Simulation summary

RPBE on rescaled r2SCAN geometries gives the Mn-Ru pair (Mn on Cu's site and Ru on Cu's site) in copper (Fm-3m, no. 225) (108 atoms in the defect-free supercell) (remark: not checked against measurements; only an order of magnitude, with no vibrational entropy) a base-10 logarithm of the mass-action constant for pair formation at 100 °C (dilute solution, concentrations per host atom) of 4.4 and a base-10 logarithm of the mass-action constant for pair formation at 400 °C (dilute solution, concentrations per host atom) of 3.0. RPBE on rescaled r2SCAN geometries gives the C-O pair (C off-centre on a vacant Ni site and O off-centre on a vacant Ni site) in NiAl (Pm-3m) (CsCl type structure, 108-site supercell) (remark: not checked against measurements; the lone C has another site of nearly the same energy; may include binding to the vacancies beside the guests; the two sharing one site, which wasn't tried, may be lower; only an order of magnitude, with no vibrational entropy) a base-10 logarithm of the mass-action constant for pair formation at 100 °C (dilute solution, concentrations per host atom) of 16.0 and a base-10 logarithm of the mass-action constant for pair formation at 400 °C (dilute solution, concentrations per host atom) of 8.6. RPBE on rescaled r2SCAN geometries predicts that the Ru-O pair (Ru on Rh's site and interstitial O) in metallic rhodium (Fm-3m, no. 225) (108 atoms in the defect-free supercell) (remark: not checked against measurements; only an order of magnitude, with no vibrational entropy) has a base-10 logarithm of the mass-action constant for pair formation at 100 °C (dilute solution, concentrations per host atom) of 2.5 and a base-10 logarithm of the mass-action constant for pair formation at 400 °C (dilute solution, concentrations per host atom) of 1.8. PBEsol on rescaled r2SCAN geometries predicts that the Ti-S pair (Ti on Ru's site and S on Ru's site) in ruthenium metal (P63/mmc, no. 194) (96 atoms in the defect-free supercell) (remark: not checked against measurements; only an order of magnitude, with no vibrational entropy) has a base-10 logarithm of the mass-action constant for pair formation at 100 °C (dilute solution, concentrations per host atom) of 4.9 and a base-10 logarithm of the mass-action constant for pair formation at 400 °C (dilute solution, concentrations per host atom) of 3.1.